We ran r2SCAN meta-GGA on an O atom (bonded to 2 In and 1 Zn; 3.93 Å from the defect) at an O vacancy (charge 0; the missing O was bonded to 2 In and 2 Zn; nearest metals In at 2.0 Å, In at 2.2 Å, Zn at 2.6 Å, Zn at 3.1 Å and In at 3.7 Å) in non-crystalline In–Ga–Zn oxide with [In]:[Ga]:[Zn] = 2:1:2 (remark: such values missed their lab check; a learned potential made the glass; it may ionize in a larger cell; the sign means little, as η is near 1) and found that its quadrupole coupling C_Q of ¹⁷O is 3.15 MHz and its field-gradient asymmetry η is 1.

We ran r2SCAN on HSE06 geometries on a vacancy of Ga next to interstitial H in zinc-blende GaAs (space group F-43m) (charge -1, spin 1/2, about Cs symmetry, nucleus: Ga with 4 As at 2.43 to 2.47 Å, 2.43 Å from the atom with the most spin, mean of 2 alike) (remark: probably depends on the cell's size) and found that its net spin on the atom (in its Voronoi cell) is 0.004 electrons.

When an isolated S adatom on Co(0001) is calculated with transition-state theory on r2SCAN+rVV10 with RPBE's prefactor (remark: this method missed its lab check on barriers), the rate per path of hopping in the easiest direction (25 °C) is 1.3e+10 s⁻¹, the rate per path of hopping in the easiest direction (100 °C) is 4.1e+10 s⁻¹ and the rate per path of hopping in the easiest direction (250 °C) is 1.5e+11 s⁻¹.

We ran HISS on interstitial W (Wᵢ) in 4H-SiC (space group P6₃mc, No. 186) (spin-polarized, total moment 0 μB at charge state +4 and 1 μB at charge state +3) (remark: an unsure charge correction; such values missed their lab check) and found that its relaxation energy (charge +4, from the geometry of charge +3) is 0.57 eV, its Huang Rhys factor (charge +4, from the geometry of charge +3) is 19, its effective phonon energy (charge +4, along the +4/+3 configuration coordinate) is 27 meV, its relaxation energy (charge +3, from the geometry of charge +4) is 0.66 eV, its Huang Rhys factor (charge +3, from the geometry of charge +4) is 22 and its effective phonon energy (charge +3, along the +4/+3 configuration coordinate) is 27 meV.

We ran r2SCAN+rVV10//rev-vdW-DF2 on adsorbed HBr on Si-terminated tetragonal WSi₂(112) (remark: the same calculation in rev-vdW-DF2 missed its lab check on binding energies) and found that its harmonic free energy of adsorption at 10 Pa (200 °C) is 0.70 eV, its harmonic free energy of adsorption at 10 Pa (300 °C) is 0.90 eV and its harmonic free energy of adsorption at 10 Pa (400 °C) is 1.10 eV.

We ran r2SCAN+rVV10 on the band of the O-H stretch of hydrogen-bonded OH bonded to In and Zn (one mode per cell) on amorphous InGaZnO₄ with 6.9 OH/nm² (in-plane cell area of 1.2 nm²) (remark: one small patch, and a learned potential made the glass) and found that its mean length of the stretching bonds is 0.968 Å, its Cartesian force constant between the bond's two atoms (along the bond) is 47.0 eV/Å² and its hydrogen-bond length from H to O is 2.14 Å.

When gaseous BClI2 (name: chlorodiiodoborane) is calculated with ωB97M-V//ωB97X-D3(BJ) (remark: not checked against measurements), the adiabatic ionization energy (the cation is rearranged) is 9.37 eV, the vertical electron affinity is 0.59 eV, the adiabatic electron affinity is 1.01 eV and the anion vertical detachment energy is 1.87 eV.

We ran HSE06-D3(BJ)//r2SCAN+rVV10 on a neutral Al atom on Si's site in clean Si(001)-2×1 with its top two layers of Ge (A = 2.36 nm² per surface cell) (remark: r2SCAN+rVV10 missed its lab check; its electronic state is in doubt) and found that its segregation energy from the ninth atomic layer to the third atomic layer (between the dimer rows) (negative if favourable) is -0.62 eV, its segregation energy from the ninth atomic layer to the fourth atomic layer (between the dimer rows) (negative if favourable) is -0.36 eV, its segregation energy from the ninth atomic layer to the fourth atomic layer (under a dimer row) (negative if favourable) is -0.22 eV and its segregation energy from the ninth atomic layer to the sixth atomic layer (negative if favourable) is -0.09 eV.

We ran PBEsol ΔSCF on r2SCAN+rVV10 geometries on a C atom (in C10H24N3W; bonded to 3 H and C; one of 6 alike) of the adsorbed product of the step N-H* + W(NtBu)2(NMe2)2 → N-W(NtBu)2(NMe2)* + HNMe2 on β-Si₃N₄ (0001) with surface densities of 6.0 nm⁻² for NH₂ and 6.0 nm⁻² for NH (at a coverage of 0.67/nm²) (remark: not checked against measurements; the product may have lower forms) and found that its core-level C 1s binding-energy shift (relative to C bonded to 3 H and C in gaseous W(NtBu)2(NMe2)2) is -0.86 eV.

We ran r2SCAN meta-GGA on a free-standing 1.27 nm diameter [111] nanowire of NiAl (space group Pm-3m, No. 221) (54 atoms per unit cell, composition Al₂₇Ni₂₇, T = 300 K, transport along the wire axis) (remark: not checked against measurements) and found that its ballistic conductance (Fermi level shifted by -0.2 eV) is 11.5 G₀, its ballistic conductance (Fermi level shifted by -0.1 eV) is 11.2 G₀, its ballistic conductance (Fermi level shifted by +0.1 eV) is 15.2 G₀ and its ballistic conductance (Fermi level shifted by +0.2 eV) is 14.9 G₀.

When the gas-phase dissociative electron attachment e⁻ + SiH2(OEt)2 → SiH(OEt)2 + H⁻ is calculated with ωB97M-V//ωB97X-D3(BJ) (remark: not checked against measurements), the thermochemical threshold energy at 0 K is 3.31 eV.

When electron-impact cracking of Ti(O)H gas to TiH⁺ + O + 2e⁻ is calculated with PBE0-D3(BJ)//ωB97X-D3(BJ) (remark: not checked against measurements), the thermochemical threshold energy at 0 K is 13.45 eV.

We ran r2SCAN on r2SCAN+rVV10 geometries on a freestanding rutile-type TiO₂ (P42/mnm) nanosheet with (101) faces and a thickness of 6 cation layers (2×1 cell, with 1 × (O replaced by 2 F) on each face per 50 Å² cell) (remark: not checked against measurements; these methods wrongly put other TiO2 phases below rutile) and found that its energy relative to the bulk rutile (P42/mnm) phase and free HF and H2O at 0 K is 144.9 meV per cation.

We ran DFT (PBEsol) on interstitial Br (Brᵢ) in monoclinic HfO₂ (space group P2₁/c, No. 14) (in the lowest-energy configuration along its migration path) (remark: a rival form or path lies close; not checked against measurements) and found that its relaxation volume (charge +1, Fermi level at the valence band top) is 24.1 Å³ and its relaxation volume (charge +1, Fermi level at the conduction band bottom) is 25.6 Å³.

We ran ωB97M-V without VV10//ωB97X-D3(BJ) on gaseous Mn(allyl) (name: (allyl)manganese) (remark: not checked against measurements) and found that its mean static electronic polarizability is 13.0 Å³.

We ran r2SCAN with spin–orbit coupling on half-Heusler MgPdSb (remark: not checked against measurements) and found that its squared Drude plasma energy is 37.0 eV².

When wurtzite AlN with Mg on 8.33% of the cation sites and Si on 8.33% of the cation sites ((0001) film at -3% biaxial strain, one quasi-random Al40Mg4Si4N48 cell, single domain) is calculated with DFT (PBEsol) (remark: the same calculation in r2SCAN+rVV10 missed its lab check), the piezoelectric constant d33,f of a clamped film (along its normal) is 2.50 pm/V.

We ran HSE06 on r2SCAN geometries on a Ga atom (neighbours O at 1.87, 1.88 and 1.88 Å; H at 1.66 Å; nearest metal Zn at 2.90 Å; 1.66 Å from the defect) at an O vacancy holding one H (charge 0; as H on metal; the missing O was bonded to 2 Ga and 1 Zn; nearest metals Ga at 1.7 Å, Ga at 2.1 Å, Zn at 2.2 Å, Ga at 3.1 Å and Ga at 3.3 Å) in amorphous Ga-Zn oxide (Ga:Zn = 2:1) (remark: not checked against measurements; a learned potential made the glass; it may ionize in a larger cell; this method's Ga and In couplings were 30 to 70% too small in two measured radicals; the isotropic part lacks core polarization; this form is never the stable one in HSE06) and found that its isotropic ⁶⁹Ga hyperfine coupling is -51.2 MHz, its principal ⁶⁹Ga hyperfine value (smallest in size) is -44.2 MHz, its principal ⁶⁹Ga hyperfine value (middle in size) is -54.3 MHz and its principal ⁶⁹Ga hyperfine value (largest in size) is -55.3 MHz.

When the etch step (*O)3SiCl + HF(g) → (*O)3SiF + HCl(g) (HF replacing Cl) on SiO₂(101) (α-cristobalite, 4.9 Cl/nm²) (simulation cell of 1.63 nm²) is calculated with r2SCAN+rVV10, the highest occupied level of the slab (after the step, with any gaseous product gone, relative to vacuum) is -8.61 eV, the lowest unoccupied level of the slab (after the step, with any gaseous product gone, relative to vacuum) is -1.83 eV and the change in the cell's outward dipole (after the step, with any gaseous product gone, from the surface before the step) is -0.05 e Å.

When one zinc atom on an unsupported, defect-free monolayer of 1H-TaS₂ is calculated with RPBE on rev-vdW-DF2 geometries (remark: not checked against measurements), the barrier to pass through the sheet from where it lands is 3.55 eV.

When the reaction MoCp2H2 → C10H11Mo* + H* (by C-H scission; MoCp2H2 = bis(cyclopentadienyl)dihydridomolybdenum) at a full inhibitor layer of acetylacetone (enol) (bound by Hacac → C5H7O2* + ½ H2; 3.3 per nm²) on bare Mo(110) (1.54 nm² cell, gas at 10 Pa) is calculated with transition-state theory on r2SCAN+rVV10 (remark: not checked against measurements; a higher saddle may lie on the way; a product has no bond to the surface, and might desorb; with estimated vibrations), the log10 of the net rate per site in s⁻¹, ignoring competing reactions (150 °C) is -37.0, the log10 of the net rate per site in s⁻¹, ignoring competing reactions (250 °C) is -30.1 and the log10 of the net rate per site in s⁻¹, ignoring competing reactions (350 °C) is -25.5.

We ran harmonic transition-state theory on optB88-vdW//rev-vdW-DF2 on CCCC(ads) → 2 C2(ads) on Al₃Ta(110) with Al termination (remark: the same calculation in rev-vdW-DF2 missed its lab check on barriers) and found that its log10 of the forward rate constant in s⁻¹ (200 °C) is 6.5, its log10 of the forward rate constant in s⁻¹ (300 °C) is 7.7 and its log10 of the forward rate constant in s⁻¹ (400 °C) is 8.6.

When atomically smooth, adsorbate-free RuAl(211) with the CsCl structure ((1×1) surface cell) is calculated with r2SCAN + Boltzmann transport (remark: this method missed its lab check on pure metals), the diffuseness 1 - p of electron scattering (share of drift momentum lost, 0 if specular) is 0.778, the added resistivity times thickness per surface of a thick film (averaged over current directions) is 8.53 μΩ cm nm, the added resistivity times thickness per surface of a thick film (current along [01-1]) is 7.56 μΩ cm nm, the added resistivity times thickness per surface of a thick film (current along [1-1-1]) is 9.49 μΩ cm nm, the diffuseness 1 - p of electron scattering (share of drift momentum lost, 0 if specular) (before relaxation) is 0.804 and the added resistivity times thickness per surface of a thick film (if it were fully diffuse) is 10.96 μΩ cm nm.

We ran r2SCAN + Boltzmann transport with a constant relaxation time on LaIrIn₅ (space group P4/mmm, No. 123) (r2SCAN lattice parameters and atomic positions) (remark: this method missed its lab check on Hall coefficients for a constant mean free path) and found that its ordinary weak-field Hall coefficient at 295 K (negative if electron-like) (field along a) is 0.652 ×10⁻¹⁰ m³/C, its ordinary weak-field Hall coefficient at 295 K (negative if electron-like) (field along c) is -4.55 ×10⁻¹⁰ m³/C and its ordinary weak-field Hall coefficient at 295 K (negative if electron-like) (averaged over directions) is -1.08 ×10⁻¹⁰ m³/C.